1. rhombohedral perovskite lanthanum aluminate, F_O–V_La pair, in its lowest form at each charge: HSE06 (remark: rough, as the host's stress is far from linear; not checked against measurements) lowest principal value of the elastic dipole tensor for q = -2, EF = E_VBM (positive = expansive) -7.1 eV, elastic dipole P_mid (intermediate eigenvalue, positive for outward expansion of the crystal), charge -2, EF = VBM 0.8 eV, largest principal elastic dipole component, q = -2, Fermi level referenced to and set at the VBM (positive sign for lattice dilation) 5.3 eV
2. monoclinic hafnium oxide, Fe_i, in its lowest form at each charge: HSE06 (remark: the supercell may bias an open shell's anisotropy; not checked against measurements) lowest principal value of the elastic dipole tensor for q = +2, EF = E_VBM (positive = expansive) 1.1 eV, elastic dipole P_mid (intermediate eigenvalue, positive for outward expansion of the crystal), charge +2, EF = VBM 11.4 eV, largest principal elastic dipole component, q = +2, Fermi level referenced to and set at the VBM (positive sign for lattice dilation) 17.7 eV
3. gallium arsenide (GaAs), Cu_Ga–Si_Ga pair, in its lowest form at each charge: r2SCAN algebraically smallest eigenvalue of Pij, the elastic dipole tensor, in the 0 charge state (positive if the crystal expands) -7.8 eV, intermediate principal elastic dipole component, charge 0 (sign convention: positive = expansive) -2.5 eV, P1 in the 0 charge state (elastic dipole principal values ordered P1 ≥ P2 ≥ P3, positive for dilatation of the crystal) -1.4 eV
4. diamond cubic Si [Fd-3m], Ga on Si's site next to Sn on Si's site, in its lowest form at each charge: HSE06 algebraically smallest eigenvalue of Pij, the elastic dipole tensor, in the 0 charge state (positive if the crystal expands) 3.9 eV, intermediate principal elastic dipole component, charge 0 (sign convention: positive = expansive) 11.7 eV, P1 in the 0 charge state (elastic dipole principal values ordered P1 ≥ P2 ≥ P3, positive for dilatation of the crystal) 11.7 eV
5. beta-silicon nitride, Si_N–Ti_Si pair, in its lowest form at each charge: DD-r2SCAN (remark: the supercell may bias an open shell's anisotropy; not checked against measurements) algebraically smallest eigenvalue of Pij, the elastic dipole tensor, in the 0 charge state (positive if the crystal expands) -7.5 eV, intermediate principal elastic dipole component, charge 0 (sign convention: positive = expansive) 14.1 eV, P1 in the 0 charge state (elastic dipole principal values ordered P1 ≥ P2 ≥ P3, positive for dilatation of the crystal) 18.0 eV
6. α-quartz silica [P3_221], Ge_Si–H_i pair, in its lowest form at each charge: DD-r2SCAN (remark: not checked against measurements) lowest principal value of the elastic dipole tensor for q = +1, EF = E_VBM (positive = expansive) -1.4 eV, elastic dipole P_mid (intermediate eigenvalue, positive for outward expansion of the crystal), charge +1, EF = VBM 0.7 eV, largest principal elastic dipole component, q = +1, Fermi level referenced to and set at the VBM (positive sign for lattice dilation) 1.4 eV
7. aluminum nitride (AlN), C_N–C_N pair, in its lowest form at each charge: HSE06 (remark: not checked against measurements) algebraically smallest eigenvalue of Pij, the elastic dipole tensor, in the 0 charge state (positive if the crystal expands) -8.1 eV, intermediate principal elastic dipole component, charge 0 (sign convention: positive = expansive) 13.1 eV, P1 in the 0 charge state (elastic dipole principal values ordered P1 ≥ P2 ≥ P3, positive for dilatation of the crystal) 18.0 eV
8. 4H-silicon carbide [P6_3mc], Ga_Si–Ga_Si pair, in its lowest form at each charge: DD-r2SCAN (remark: the spin is unsure; not checked against measurements) algebraically smallest eigenvalue of Pij, the elastic dipole tensor, in the 0 charge state (positive if the crystal expands) -1.1 eV, intermediate principal elastic dipole component, charge 0 (sign convention: positive = expansive) 18.4 eV, P1 in the 0 charge state (elastic dipole principal values ordered P1 ≥ P2 ≥ P3, positive for dilatation of the crystal) 18.9 eV
9. wurtzite GaN [P63mc], Si on Ga's site next to a vacancy of Ga, in its lowest form at each charge: HSE06 (remark: the spin is unsure; not checked against measurements) algebraically smallest eigenvalue of Pij, the elastic dipole tensor, in the 0 charge state (positive if the crystal expands) -5.0 eV, intermediate principal elastic dipole component, charge 0 (sign convention: positive = expansive) -4.2 eV, P1 in the 0 charge state (elastic dipole principal values ordered P1 ≥ P2 ≥ P3, positive for dilatation of the crystal) -0.1 eV
10. zinc telluride (ZnTe), Al_Zn–Al_Zn pair, in its lowest form at each charge: HSE06 (remark: not checked against measurements) algebraically smallest eigenvalue of Pij, the elastic dipole tensor, in the 0 charge state (positive if the crystal expands) -0.7 eV, intermediate principal elastic dipole component, charge 0 (sign convention: positive = expansive) 2.0 eV, P1 in the 0 charge state (elastic dipole principal values ordered P1 ≥ P2 ≥ P3, positive for dilatation of the crystal) 4.2 eV
11. monoclinic zirconia [P2_1/c], Ga_Zr–V_O pair, in its lowest form at each charge: DD-r2SCAN (remark: not checked against measurements) lowest principal value of the elastic dipole tensor for q = -1, EF = E_VBM (positive = expansive) -8.6 eV, elastic dipole P_mid (intermediate eigenvalue, positive for outward expansion of the crystal), charge -1, EF = VBM -1.2 eV, largest principal elastic dipole component, q = -1, Fermi level referenced to and set at the VBM (positive sign for lattice dilation) 1.2 eV
12. α-alumina, Rh_i, in its lowest form at each charge: HSE06 (remark: the supercell may bias an open shell's anisotropy; not checked against measurements) lowest principal value of the elastic dipole tensor for q = +2, EF = E_VBM (positive = expansive) 15.4 eV, elastic dipole P_mid (intermediate eigenvalue, positive for outward expansion of the crystal), charge +2, EF = VBM 19.0 eV, largest principal elastic dipole component, q = +2, Fermi level referenced to and set at the VBM (positive sign for lattice dilation) 43.9 eV
13. rutile SnO2 [P42/mnm], Al on Sn's site next to Sb on Sn's site, in its lowest form at each charge: r2SCAN (remark: not checked against measurements) algebraically smallest eigenvalue of Pij, the elastic dipole tensor, in the 0 charge state (positive if the crystal expands) -18.5 eV, intermediate principal elastic dipole component, charge 0 (sign convention: positive = expansive) -14.3 eV, P1 in the 0 charge state (elastic dipole principal values ordered P1 ≥ P2 ≥ P3, positive for dilatation of the crystal) -10.9 eV
14. hafnium silicate (HfSiO4) [I4_1/amd], Mn_i, in the lowest form on its migration path: PBEsol (remark: the supercell may bias an open shell's anisotropy; not checked against measurements) lowest principal value of the elastic dipole tensor for q = +3, EF = E_VBM (positive = expansive) 11.1 eV, elastic dipole P_mid (intermediate eigenvalue, positive for outward expansion of the crystal), charge +3, EF = VBM 13.9 eV, largest principal elastic dipole component, q = +3, Fermi level referenced to and set at the VBM (positive sign for lattice dilation) 20.3 eV
15. zincblende zinc sulfide, N_S–V_S pair, in the lowest form on its migration path: r2SCAN (remark: not checked against measurements) lowest principal value of the elastic dipole tensor for q = +1, EF = E_VBM (positive = expansive) -1.6 eV, elastic dipole P_mid (intermediate eigenvalue, positive for outward expansion of the crystal), charge +1, EF = VBM -1.6 eV, largest principal elastic dipole component, q = +1, Fermi level referenced to and set at the VBM (positive sign for lattice dilation) 0.8 eV
16. zircon-type ZrSiO4, Al_Si–H_i pair, in its lowest form at each charge: DD-r2SCAN (remark: the pair may not be bound; not checked against measurements) lowest principal value of the elastic dipole tensor for q = -2, EF = E_VBM (positive = expansive) 6.4 eV, elastic dipole P_mid (intermediate eigenvalue, positive for outward expansion of the crystal), charge -2, EF = VBM 10.5 eV, largest principal elastic dipole component, q = -2, Fermi level referenced to and set at the VBM (positive sign for lattice dilation) 27.8 eV
17. BN [F-43m], interstitial Au, in the lowest form on its migration path: r2SCAN (remark: not checked against measurements) lowest principal value of the elastic dipole tensor for q = -1, EF = E_VBM (positive = expansive) 45.3 eV, elastic dipole P_mid (intermediate eigenvalue, positive for outward expansion of the crystal), charge -1, EF = VBM 62.4 eV, largest principal elastic dipole component, q = -1, Fermi level referenced to and set at the VBM (positive sign for lattice dilation) 91.7 eV
18. disilicon dinitride oxide (Si2N2O) [Cmc2_1], V_Si, in its lowest form at each charge: DD-r2SCAN (remark: a doubtful state; the supercell may bias an open shell's anisotropy; not checked against measurements) lowest principal value of the elastic dipole tensor for q = +1, EF = E_VBM (positive = expansive) -28.3 eV, elastic dipole P_mid (intermediate eigenvalue, positive for outward expansion of the crystal), charge +1, EF = VBM -8.6 eV, largest principal elastic dipole component, q = +1, Fermi level referenced to and set at the VBM (positive sign for lattice dilation) 9.4 eV
19. bixbyite scandium oxide, Mg_Sc–Mg_Sc pair, in its lowest form at each charge: r2SCAN (remark: the pair may not be bound; not checked against measurements) lowest principal value of the elastic dipole tensor for q = -2, EF = E_VBM (positive = expansive) -1.8 eV, elastic dipole P_mid (intermediate eigenvalue, positive for outward expansion of the crystal), charge -2, EF = VBM -1.1 eV, largest principal elastic dipole component, q = -2, Fermi level referenced to and set at the VBM (positive sign for lattice dilation) -0.3 eV
20. cubic boron arsenide, Si_B–Si_B pair, in its lowest form at each charge: r2SCAN (remark: the pair may not be bound; not checked against measurements) lowest principal value of the elastic dipole tensor for q = +1, EF = E_VBM (positive = expansive) 19.8 eV, elastic dipole P_mid (intermediate eigenvalue, positive for outward expansion of the crystal), charge +1, EF = VBM 25.8 eV, largest principal elastic dipole component, q = +1, Fermi level referenced to and set at the VBM (positive sign for lattice dilation) 26.1 eV
21. diamond (carbon), Be_C–N_C pair, in its lowest form at each charge: DD-r2SCAN algebraically smallest eigenvalue of Pij, the elastic dipole tensor, in the 0 charge state (positive if the crystal expands) 4.1 eV, intermediate principal elastic dipole component, charge 0 (sign convention: positive = expansive) 11.8 eV, P1 in the 0 charge state (elastic dipole principal values ordered P1 ≥ P2 ≥ P3, positive for dilatation of the crystal) 12.8 eV
22. rutile GeO2 [P42/mnm], As on Ge's site next to As on Ge's site, in its lowest form at each charge: DD-r2SCAN (remark: not checked against measurements) algebraically smallest eigenvalue of Pij, the elastic dipole tensor, in the 0 charge state (positive if the crystal expands) 10.1 eV, intermediate principal elastic dipole component, charge 0 (sign convention: positive = expansive) 16.7 eV, P1 in the 0 charge state (elastic dipole principal values ordered P1 ≥ P2 ≥ P3, positive for dilatation of the crystal) 22.9 eV
23. cubic yttrium oxide [Ia-3], Sc_Y, in its lowest form at each charge: DD-r2SCAN (remark: not checked against measurements) algebraically smallest eigenvalue of Pij, the elastic dipole tensor, in the 0 charge state (positive if the crystal expands) -8.4 eV, intermediate principal elastic dipole component, charge 0 (sign convention: positive = expansive) -8.4 eV, P1 in the 0 charge state (elastic dipole principal values ordered P1 ≥ P2 ≥ P3, positive for dilatation of the crystal) -6.3 eV
24. θ-tantalum nitride, Au_Ta–V_Ta pair, in the lowest form on its migration path: RPBE (remark: a rival form or path lies close; not checked against measurements) algebraically smallest eigenvalue of Pij, the elastic dipole tensor (positive if the crystal expands) -15.8 eV, P2, elastic dipole tensor eigenvalue with P1 ≤ P2 ≤ P3 (positive for expansion) 7.6 eV, largest principal value of the elastic dipole tensor (positive for lattice expansion) 8.0 eV